First-principles data

HSE06 predicts that a lithium-for-gallium substitution complexed with an oxygen-for-nitrogen substitution in gallium nitride (GaN) (charge 0, spin 1/2, about Cs symmetry, nucleus: Ga with 4 N at 1.93 to 1.95 Å, 1.94 Å from the atom with the most spin) (remark: the isotropic part lacks core polarization) has a principal value of A(⁶⁹Ga) closest to zero of -97.1 MHz, a middle principal value of A(⁶⁹Ga) by magnitude of -98.9 MHz and a principal value of A(⁶⁹Ga) with the greatest magnitude of -101 MHz.

HSE06 gives O on As's site next to Si on Ga's site in zinc-blende GaAs [F-43m] (charge -1, spin 1/2, about Cs symmetry, nucleus: Ga with 4 As at 2.44 to 2.46 Å, 4.37 Å from the atom with the most spin, mean of 2 alike) (remark: this charge is never the stable one; the isotropic part lacks core polarization) a principal value of A(⁶⁹Ga) closest to zero of 77.2 MHz, a middle principal value of A(⁶⁹Ga) by magnitude of 78.4 MHz and a principal value of A(⁶⁹Ga) with the greatest magnitude of 85.2 MHz.

HSE06 gives a lithium-for-gallium substitution complexed with a zinc-for-gallium substitution in β-gallium oxide (charge 0, spin 1/2, on the Ga site with 4 O at a mean 1.84 Å and the Ga site with 4 O at a mean 1.84 Å, about C1 symmetry, nucleus: Ga with 6 O at 1.94 to 2.09 Å, 1.98 Å from the atom with the most spin) (remark: the isotropic part lacks core polarization) a principal value of A(⁶⁹Ga) closest to zero of -53.7 MHz, a middle principal value of A(⁶⁹Ga) by magnitude of -54.8 MHz and a principal value of A(⁶⁹Ga) with the greatest magnitude of -55.3 MHz.

HSE06 gives a carbon-for-aluminum substitution complexed with a gallium-for-aluminum substitution in corundum (alumina) (charge 0, spin 1/2, about C1 symmetry, nucleus: Ga with 6 O at 1.79 to 2.23 Å, part of the defect, 3.18 Å from the atom with the most spin) (remark: this charge is never the stable one; the isotropic part lacks core polarization) a principal value of A(⁶⁹Ga) closest to zero of 58.9 MHz, a middle principal value of A(⁶⁹Ga) by magnitude of 59.4 MHz and a principal value of A(⁶⁹Ga) with the greatest magnitude of 68.6 MHz.